Computed values

Within LDA, a (11-20) slab of ordered W0.5Mo0.5N (space group P3m1) (5.8 Å film) (remark: doubtful: it includes the strain energy of another functional's geometry) is found to have a surface energy of 1.88 J/m².
A (11-20) slab of ordered InP0.5Sb0.5 (space group R3m) (8.9 Å film) was studied in PET-OMat-S (machine-learned potential), where its surface energy equals 0.35 J/m².
Experiment gives In (I4/mmm) a mean surface energy of 0.63 J/m² (generally measured just below the melting point). The (0001) surface of In (space group P63/mmc) (8.3 Å film) was studied in GGA-PBE, where its surface energy equals 0.30 J/m².
Within MACE-MPA-0+D3(BJ) (machine-learned potential), a (100) slab of ordered Mg0.8Zn0.2O (space group C2/m) (8.6 Å film) is found to have a surface energy of 3.25 J/m².
A (10-10) slab of wurtzite MgTe (space group P63mc) (15.8 Å film) was studied in GGA-PBEsol, where its surface energy equals 0.33 J/m².
Within GGA-PBE, the (110) surface of Ti2CN (space group P4/mmm) (6.4 Å film) (remark: doubtful: it includes the strain energy of another functional's geometry) is found to have a surface energy of 1.35 J/m².
Within optB88-vdW, a (100) slab of Ag2Cd (space group Immm) (9.1 Å film) is found to have a surface energy of 1.09 J/m².
Within EAM (force field), a (110) slab of MgAg (space group Pm-3m) (4.6 Å film) is found to have a surface energy of 0.53 J/m².
A (110) slab of NaAlAsI (space group Fmmm) (14.7 Å film) was studied in PET-OMAD-S (machine-learned potential), where its surface energy equals 0.33 J/m².
The (11-20) surface of WC-type NbN (space group P-6m2) (7.4 Å film) was studied in GGA-PBEsol (remark: doubtful: it includes the strain energy of another functional's geometry), where its surface energy equals 3.17 J/m².
Within SevenNet-0 (machine-learned potential), a (001) slab of C49 TiSi2 (5.4 Å film) is found to have a surface energy of 1.52 J/m².
Within rigid-ion Morse (force field), a (010) slab of ZrGeO4 (space group Cmmm) (10.1 Å film) is found to have a surface energy of 2.19 J/m².